Formula, Symmetry, Theory, Result
Mo2TiWS8, "P-6m2, #187", r2SCAN+D3(BJ), lattice parameter a 3.203 Å; c-axis length 24.54 Å; mass per unit volume 5.179 g/cc; mean nearest-neighbor separation 2.406 Å
Mg2Cd4Se5Te, P3m1, r2SCAN, min. optical phonon freq. at Γ (imag. as negative) 21.13 cm^-1